Relaxed structures from a DFT study of these cases:
- the reaction Ag* + TMEDA(g) → Ag(TMEDA)* (TMEDA = tetramethylethylenediamine) at a top Ag atom (originally bonded to 4 Cl) on AgCl(100)
- the reaction Ag(TMEDA)* + Cl* → Ag vacancy + AgCl(TMEDA)(g) (TMEDA = tetramethylethylenediamine) at a top Ag atom (originally bonded to 4 Cl) on AgCl(100)
- the reaction Ag* + Cl* → Ag vacancy + AgCl(g) at a top Ag atom (originally bonded to 4 Cl) on AgCl(100)
- the reaction Ag* + Cl* + TMEDA(g) → Ag vacancy + AgCl(TMEDA)(g) (TMEDA = tetramethylethylenediamine) at a top Ag atom (originally bonded to 4 Cl) on AgCl(100)
- the etch reaction AgCl(s) + TMEDA(g) → AgCl(TMEDA)(g) (TMEDA = tetramethylethylenediamine) of bulk AgCl (Fm-3m)
- a top Ag atom (originally bonded to 4 Cl) carrying 1 TMEDA (TMEDA = tetramethylethylenediamine) on AgCl(100)

They can include metastable forms and reference structures, such as a clean host or a free molecule. Learned potentials proposed many of the starting structures, and made any amorphous part.

A slab (Ag48C6Cl48H16N2), relaxed in r2SCAN+rVV10 with the first 24 atoms held:
120
Lattice="14.0213 0 0 5.3928 12.9428 0 0 0 27.5" pbc="T T F"
Cl 13.381 0.359 6.003
Cl 8.549 1.81 6.003
Cl 2.591 2.523 6
Cl 11.781 3.973 6.004
Cl 5.829 4.673 6.002
Cl 15.015 6.129 6.002
Cl 9.067 6.83 6.003
Cl 4.235 8.28 6.004
Cl 12.298 8.995 6
Cl 7.466 10.445 6.003
Cl 15.536 11.145 6.001
Cl 10.701 12.6 6.002
Ag 2.151 0.053 6.426
Ag 11.001 1.276 6.421
Ag 5.385 2.205 6.422
Ag 14.23 3.431 6.425
Ag 8.618 4.361 6.425
Ag 3.445 5.585 6.424
Ag 11.858 6.525 6.427
Ag 6.687 7.746 6.421
Ag 15.091 8.678 6.423
Ag 9.914 9.901 6.424
Ag 18.325 10.831 6.424
Ag 13.153 12.059 6.423
Ag 8.634 1.052 8.646
Ag 0.025 0 8.673
Ag 3.25 2.159 8.661
Ag 11.871 3.239 8.667
Ag 15.109 5.357 8.66
Ag 9.741 6.5 8.665
Ag 12.968 8.633 8.667
Ag 7.528 9.686 8.672
Ag 16.193 10.818 8.661
Ag 10.756 11.868 8.656
Ag 6.506 4.339 8.765
Ag 4.348 7.531 8.767
Cl 11.318 0.554 9.003
Cl 5.98 1.729 9.014
Cl 14.552 2.695 9
Cl 9.181 3.839 9.025
Cl 3.804 4.858 9.043
Cl 12.449 5.977 8.984
Cl 15.761 8.085 9.004
Cl 10.18 9.154 8.993
Cl 4.871 10.219 9.026
Cl 13.435 11.287 8.98
Cl 8.101 12.427 9.006
Cl 6.946 6.947 9.067
Cl 13.986 0.047 11.443
Cl 8.63 1.043 11.396
Cl 3.209 2.157 11.446
Cl 11.904 3.349 11.445
Cl 12.939 8.66 11.426
Cl 16.173 10.827 11.437
Cl 10.73 11.891 11.412
Cl 15.052 5.406 11.454
Cl 9.722 6.569 11.471
Cl 7.512 9.746 11.464
Ag 5.941 1.64 11.75
Ag 9.192 3.807 11.738
Ag 15.746 8.112 11.69
Ag 11.289 0.616 11.833
Ag 3.763 4.815 11.759
Ag 12.431 6.04 11.839
Ag 10.212 9.257 11.849
Ag 4.801 10.248 11.789
Ag 13.426 11.327 11.794
Ag 14.543 2.732 11.886
Ag 7.081 7.032 11.911
Cl 4.442 7.439 11.902
Ag 8.036 12.464 11.893
Cl 6.523 4.304 11.99
Ag 12.26 2.571 14.002
Ag 10.352 5.875 13.953
Ag 7.911 9.139 14.045
Ag 11.217 11.343 14.021
Ag 5.848 12.371 14.04
Ag 9.026 0.694 14.071
Ag 3.571 1.624 14.089
Ag 15.23 4.862 14.077
Ag 13.185 8.119 14.12
Ag 16.51 10.314 14.067
Cl 9.473 3.215 14.307
Cl 15.614 7.781 14.321
Cl 6.049 1.087 14.392
Ag 5.146 6.942 14.427
Cl 11.764 0.082 14.475
Cl 1.031 1.992 14.491
Cl 3.696 4.523 14.462
Cl 10.821 8.743 14.502
Cl 5.099 9.892 14.461
Cl 13.904 11.166 14.472
Cl 8.472 11.65 14.471
Ag 6.516 4.033 14.559
Cl 12.722 5.108 14.648
Cl 7.911 6.668 14.643
H 17.585 8.625 16.512
H 2.916 6.981 16.622
H 7.916 2.271 16.707
N 5.008 7.124 16.812
N 6.491 3.81 16.875
H 8.595 3.893 16.902
H 5.636 1.903 16.972
H 4.46 3.213 17.018
H 4.326 5.182 16.961
C 3.658 7.669 17.025
H 5.833 9.041 16.95
H 7.175 5.755 17.066
C 7.797 3.225 17.22
H 6.998 7.74 17.19
C 5.443 2.899 17.364
C 5.978 8.058 17.397
C 6.415 5.132 17.537
C 5.046 5.81 17.484
H 3.467 7.817 18.099
H 7.868 3.064 18.305
H 5.45 2.861 18.464
H 4.674 5.943 18.512
H 5.833 8.136 18.485
H 6.708 4.998 18.589

A slab (Ag48C6Cl48H16N2), relaxed in r2SCAN+rVV10 with the first 24 atoms held:
120
Lattice="14.0213 0 0 5.3928 12.9428 0 0 0 27.5" pbc="T T F"
Cl 13.381 0.359 6.003
Cl 8.549 1.81 6.003
Cl 2.591 2.523 6
Cl 11.781 3.973 6.004
Cl 5.829 4.673 6.002
Cl 15.015 6.129 6.002
Cl 9.067 6.83 6.003
Cl 4.235 8.28 6.004
Cl 12.298 8.995 6
Cl 7.466 10.445 6.003
Cl 15.536 11.145 6.001
Cl 10.701 12.6 6.002
Ag 2.151 0.053 6.426
Ag 11.001 1.276 6.421
Ag 5.385 2.205 6.422
Ag 14.23 3.431 6.425
Ag 8.618 4.361 6.425
Ag 3.445 5.585 6.424
Ag 11.858 6.525 6.427
Ag 6.687 7.746 6.421
Ag 15.091 8.678 6.423
Ag 9.914 9.901 6.424
Ag 18.325 10.831 6.424
Ag 13.153 12.059 6.423
Ag 3.22 2.127 8.63
Ag 9.732 6.469 8.644
Ag 10.743 11.846 8.649
Ag 0.017 0.026 8.677
Ag 8.618 1.055 8.663
Ag 11.837 3.231 8.695
Ag 15.09 5.378 8.69
Ag 12.988 8.63 8.667
Ag 7.547 9.668 8.655
Ag 16.175 10.779 8.672
Ag 6.502 4.29 8.817
Ag 4.303 7.547 8.784
Cl 11.298 0.513 9.002
Cl 5.956 1.672 9.01
Cl 14.5 2.726 9.017
Cl 9.19 3.811 9.024
Cl 3.767 4.836 9.008
Cl 12.453 5.977 8.994
Cl 6.899 6.935 9.033
Cl 15.737 8.076 9.039
Cl 10.208 9.129 8.991
Cl 4.881 10.237 9.009
Cl 13.426 11.291 8.989
Cl 8.082 12.402 9.002
Cl 8.617 1.046 11.444
Cl 3.142 2.146 11.391
Cl 9.761 6.541 11.426
Cl 7.531 9.711 11.437
Cl 10.706 11.874 11.419
Cl 13.993 0.069 11.463
Cl 11.84 3.291 11.512
Cl 15.016 5.457 11.535
Cl 12.972 8.688 11.464
Cl 16.164 10.769 11.465
Ag 3.816 4.836 11.63
Ag 7 6.959 11.744
Ag 4.855 10.249 11.72
Ag 11.28 0.521 11.797
Ag 5.89 1.629 11.778
Ag 9.208 3.773 11.849
Cl 6.566 4.218 11.807
Ag 12.385 6.017 11.839
Ag 10.229 9.208 11.824
Ag 13.42 11.362 11.811
Ag 14.504 2.752 11.898
Cl 4.342 7.499 11.923
Ag 15.686 8.106 11.892
Ag 8.021 12.433 11.875
Ag 3.692 1.58 13.942
Ag 10.153 5.758 13.947
Ag 13.389 8.069 14.042
Ag 8.095 9.192 14.014
Ag 11.207 11.199 13.981
Ag 9.033 0.693 14.099
Ag 15.271 4.787 14.106
Ag 16.345 10.124 14.092
Ag 5.802 12.502 14.082
Ag 12.307 2.776 14.156
Cl 3.874 4.537 14.229
Cl 7.675 6.731 14.345
Cl 6.121 0.889 14.382
Cl 4.853 10.082 14.399
Cl 11.724 0.384 14.469
Cl 1.182 2.078 14.536
Cl 10.925 8.651 14.486
Cl 13.972 11.078 14.496
Cl 8.398 11.661 14.497
Cl 9.112 3.294 14.556
Ag 6.498 3.85 14.632
Cl 12.636 5.229 14.635
Ag 4.761 7.182 14.575
Cl 15.745 7.508 14.697
H 3.956 2.78 16.497
H 7.177 8.322 16.553
H 4.265 5.085 16.689
H 6.843 5.999 16.702
H 5.804 9.433 16.728
H 5.307 1.668 16.8
N 5.322 7.391 16.889
N 5.783 3.71 16.959
C 4.838 2.598 17.114
C 6.25 8.512 17.095
H 3.665 8.604 17.287
H 7.419 2.502 17.448
C 5.096 4.942 17.382
C 5.995 6.167 17.369
H 3.354 6.88 17.475
H 7.712 4.228 17.646
C 4.09 7.664 17.641
C 6.972 3.441 17.776
H 4.517 2.504 18.163
H 6.484 8.623 18.164
H 4.669 4.79 18.387
H 6.398 6.356 18.377
H 4.297 7.749 18.719
H 6.712 3.36 18.842

A slab (Ag48C6Cl48H16N2), relaxed in r2SCAN+rVV10 with the first 24 atoms held:
120
Lattice="14.0213 0 0 5.3928 12.9428 0 0 0 27.5" pbc="T T F"
Cl 13.381 0.359 6.003
Cl 8.549 1.81 6.003
Cl 2.591 2.523 6
Cl 11.781 3.973 6.004
Cl 5.829 4.673 6.002
Cl 15.015 6.129 6.002
Cl 9.067 6.83 6.003
Cl 4.235 8.28 6.004
Cl 12.298 8.995 6
Cl 7.466 10.445 6.003
Cl 15.536 11.145 6.001
Cl 10.701 12.6 6.002
Ag 2.151 0.053 6.426
Ag 11.001 1.276 6.421
Ag 5.385 2.205 6.422
Ag 14.23 3.431 6.425
Ag 8.618 4.361 6.425
Ag 3.445 5.585 6.424
Ag 11.858 6.525 6.427
Ag 6.687 7.746 6.421
Ag 15.091 8.678 6.423
Ag 9.914 9.901 6.424
Ag 18.325 10.831 6.424
Ag 13.153 12.059 6.423
Ag 10.769 11.832 8.638
Ag 0.025 0.001 8.69
Ag 8.641 1.048 8.655
Ag 3.246 2.166 8.665
Ag 11.838 3.22 8.682
Ag 15.121 5.37 8.69
Ag 9.75 6.456 8.661
Ag 4.29 7.529 8.665
Ag 12.957 8.624 8.678
Ag 7.542 9.696 8.688
Ag 16.206 10.785 8.68
Ag 6.485 4.312 8.77
Cl 11.318 0.506 9.008
Cl 5.976 1.636 8.995
Cl 14.498 2.682 9.018
Cl 9.198 3.803 9.016
Cl 3.751 4.832 9.024
Cl 12.479 5.953 9.009
Cl 6.97 6.978 9.002
Cl 15.665 8.116 9.019
Cl 10.201 9.126 8.991
Cl 4.896 10.261 9.013
Cl 13.456 11.285 9.001
Cl 8.106 12.438 9.013
Cl 8.639 1.029 11.445
Cl 10.71 11.822 11.409
Cl 0.028 0.04 11.531
Cl 3.212 2.226 11.462
Cl 11.773 3.24 11.509
Cl 15.074 5.386 11.531
Cl 9.803 6.542 11.458
Cl 4.233 7.527 11.487
Cl 12.971 8.693 11.513
Cl 7.495 9.701 11.508
Cl 16.233 10.816 11.503
Cl 6.517 4.313 11.605
Ag 5.948 1.679 11.721
Ag 6.994 6.974 11.719
Ag 11.318 0.546 11.833
Ag 14.497 2.713 11.826
Ag 9.113 3.789 11.841
Ag 12.437 5.947 11.815
Ag 15.624 8.123 11.84
Ag 10.225 9.182 11.817
Ag 4.864 10.243 11.822
Ag 13.46 11.348 11.806
Ag 8.106 12.465 11.829
Ag 3.83 4.838 11.871
Ag 9.961 5.692 14.001
Ag 4.889 6.871 13.982
Ag 11.32 11.278 13.971
Ag 9.167 0.595 14.053
Ag 3.539 1.588 14.067
Ag 12.393 2.678 14.068
Ag 15.729 4.859 14.083
Ag 13.262 7.852 14.053
Ag 8.229 9.328 14.085
Ag 16.471 10.07 14.089
Ag 5.622 12.118 14.075
Cl 5.988 0.902 14.26
Cl 7.663 6.865 14.342
Cl 1.134 2.413 14.528
Cl 9.142 3.127 14.529
Cl 12.42 5.232 14.534
Cl 4.893 9.474 14.523
Cl 14.114 11.061 14.505
Cl 8.122 11.834 14.544
Cl 11.924 0.222 14.557
Cl 4.397 4.45 14.641
Cl 15.714 7.402 14.557
Cl 10.928 8.856 14.583
Ag 6.741 3.57 15.524
H 7.408 0.253 16.495
H 6.236 6.876 16.63
H 5.166 0.811 16.846
H 8.465 6.245 16.822
H 8.714 1.299 17.081
C 7.725 0.9 17.313
H 4.935 5.86 17.273
C 5.953 6.211 17.445
N 6.773 2 17.465
N 6.868 5.069 17.485
H 8.952 4.722 17.561
C 8.246 5.549 17.629
C 5.429 1.461 17.68
H 4.694 2.265 17.723
H 7.793 0.293 18.23
H 5.982 6.781 18.387
H 8.266 2.983 18.522
H 5.376 0.88 18.615
C 7.184 2.848 18.587
H 5.412 4.068 18.574
C 6.496 4.2 18.607
H 8.389 6.065 18.592
H 6.986 2.338 19.545
H 6.727 4.698 19.564

A molecule (AgC6ClH16N2), relaxed in r2SCAN+rVV10:
26
AgC6ClH16N2
Ag -1.671 0.911 -0.562
Cl -2.832 2.892 -0.521
N -0.711 -1.094 -0.766
C -1.307 -2.002 0.224
C -0.947 -1.634 -2.113
C 0.743 -0.955 -0.548
C 1.105 -0.193 0.72
N 0.558 1.154 0.73
C 0.381 1.684 2.073
C 1.321 2.081 -0.093
H -2.369 -2.112 0.013
H -0.828 -2.992 0.187
H -1.201 -1.591 1.226
H -2.018 -1.728 -2.283
H -0.478 -2.621 -2.231
H -0.535 -0.952 -2.856
H 1.148 -0.439 -1.42
H 1.208 -1.952 -0.514
H 2.205 -0.195 0.816
H 0.721 -0.723 1.593
H -0.134 2.643 2.009
H -0.239 1.005 2.659
H 1.34 1.829 2.597
H 2.331 2.255 0.316
H 1.42 1.699 -1.109
H 0.789 3.03 -0.147
